Formula; Symmetry; Case; Functional; Remark; Result
bare W(110) slab; -; "reaction Hf(NMe2)4 → C8H23HfN4* + H* (by C-H scission; Hf(NMe2)4 = tetrakis(dimethylamido)hafnium) at a full inhibitor layer of methoxytrimethylsilane (bound by SiMe3(OMe) → SiC4H11O* + ½ H2; 2.7 per nm²), 1.48 nm² cell"; r2SCAN+rVV10; an unconfirmed saddle; "Bader charge of the reacting W atom at the transition state 0.11 e; Bader charge of the reacting C atom at the transition state 0.54 e; Bader charge of the reacting H atom at the transition state -0.32 e"
BCl3 adsorbed on θ-TaN(0001), with a full layer of NH in the places of the next N; -; coverage 1.12 per nm², intact; rev-vdW-DF2; "an idealized termination; a bond of the surface opens"; shortest bond from adsorbate B to surface N 1.50 Å
surface decomposition of CH₃C(CH₂)NH₂* to CH₃C(CH₂)NH* + H* on the Si termination of NiSi₂(111); -; -; r2SCAN+rVV10//rev-vdW-DF2; not checked against measurements; reaction energy (each species adsorbed separately) -0.39 eV
amorphous InGaZnO4 (cooled at 3 K/ps); -; O atom (bonded to 1 In, 1 Ga and 1 Zn at 1.86 to 2.10 Å), defect-free, quenched sample 5; r2SCAN meta-GGA; "such values missed their lab check; a learned potential made the glass"; "quadrupole coupling C_Q of ¹⁷O 2.76 MHz; field-gradient asymmetry η 0.08"
Ga in place of one Ni atom 3.8 Å below the Ni-terminated δ-Ni2Si(100) surface; -; axes b < a < c, Ga relaxes off the site; r2SCAN+rVV10 on rescaled rev-vdW-DF2 geometries; "the same calculation in rev-vdW-DF2 missed its lab check on pure metals; the clean slab may be magnetic; a host atom moved far off its site"; substitution energy (Ga taken from gaseous GaH3 minus 3/2 H2, Ni returned to ferromagnetic solid Ni) -0.40 eV
As dangling bond (backed by three Ga) near the interface of HfO₂ on GaAs(110); -; 1.2 Å into the GaAs from interface 2, the lower (110) face of GaAs against HfO2, total charge 0, reaction: As• + H2 → As-H + H; LC-ωPBE + transition-state theory with a kT/h prefactor; "one path at one site in one model; the dangling bond's spin starts on another atom; the released atom ends up bonded, not free; not checked against measurements"; "log10 of the zero-point-corrected forward rate per second (at 125 °C) 0.3; log10 of the zero-point-corrected forward rate per second (at 400 °C) 5.7; log10 of the zero-point-corrected reverse rate per second (at 125 °C) -2.6; log10 of the zero-point-corrected reverse rate per second (at 400 °C) 3.9"
gas-phase reaction e + W(CO)₂(PH₃) → PH₃⁺ + W(CO)₂ + 2e; -; -; ωB97M-V//ωB97X-D3(BJ); not checked against measurements; thermochemical threshold energy at 0 K 11.69 eV
OsAl; #221; C trapped at a vacancy of Al, C next to 4 Os and 1 Al, including the vacancy's formation, C taken from diamond, removed Al referred to the pure element; PBEsol on rescaled r2SCAN geometries; not checked against measurements; solution energy (without zero-point energy) 3.90 eV
body-centered cubic potassium; -; r2SCAN structure; LAK; -; "ballistic conductance per area (across the (001) plane) 0.328 ×10¹⁵ S/m²; ballistic conductance per area (across the (110) plane) 0.327 ×10¹⁵ S/m²; ballistic conductance per area (across the (111) plane) 0.327 ×10¹⁵ S/m²"
an O vacancy in amorphous In-Ga-Zn oxide (In:Ga:Zn = 2:3:1); -; Fermi level at the conduction band minimum, against ½O2; DD-PBE0; "a learned potential made the glass; not checked against measurements"; standard deviation over sites of the formation energy (charge +2) 0.78 eV
monoclinic gallium oxide; -; Sn on the Ga site (SnGa), octahedral Ga site, charge +1, no free-carrier scattering, 1e20 defects/cm³; r2SCAN + T-matrix and Boltzmann transport; "this method missed its lab check on dopants that give free carriers; the defect's scattering is probably a little low; the longest shear waves are probably too slow"; mean phonon-defect scattering rate from the force-constant change alone (1 THz) 0.039 ns⁻¹
amorphous GeS2; -; one H2 molecule; PBE0-D3(BJ) on r2SCAN+rVV10 geometries; "not checked against measurements; a learned potential made the glass; in some cells the top is approximate, as no saddle converged, or one of the path's saddles is unconfirmed, so the barrier may be too low"; "barrier to permeation (highest point of the easiest path through the glass, relative to the free gas, median over 5 cells) 0.16 eV; barrier to diffusion (highest point of the easiest path through the glass, relative to the lowest site, median over 5 cells) 0.31 eV"
protolytic elimination of HBr from TaBr₅ + HCOOH to form Ta(HCOO)Br₄ in the gas phase; -; -; ωB97X-D3(BJ); -; "Ta-O distance (new bond in the first product) 2.17 Å; Ta-O Mayer bond order (new bond in the first product) 1.16; Hirshfeld charge on the Ta in the first product 0.55 e; H-Br distance (new bond in the second product) 1.42 Å; H-Br Mayer bond order (new bond in the second product) 0.99"
NiF* → Ni* + F* step on the (111) surface of NiSi with mixed Ni/Si termination; -; -; optB88-vdW//rev-vdW-DF2; "the same calculation in rev-vdW-DF2 missed its lab check; a bond is so stretched that an adsorbate may be little more than its pieces; no saddle was found on the path"; energy of the proposed path's top above the adsorbed reactant 0.00 eV
OH/NH-covered β-Si₃N₄(0001), with 6.0 OH nm⁻² and 6.0 NH nm⁻²; -; reaction O-H* + MoCp2H2 → O-MoH2(C5H5)* + CpH (MoCp2H2 = bis(cyclopentadienyl)dihydridomolybdenum), 1.50 nm² cell, gas at 10 Pa; transition-state theory on ωB97M-V//r2SCAN+rVV10; "r2SCAN+rVV10 missed its lab check on sticking probabilities; the slab has a lower form"; log10 of the rate constant of the reaction from the adsorbed state in s⁻¹ (250 °C) -6.7
the gas-phase dissociative ionization e⁻ + POBr3 → PBr3⁺ + O + 2 e⁻; -; -; ωB97M-V//ωB97X-D3(BJ); not checked against measurements; thermochemical threshold energy at 0 K 14.40 eV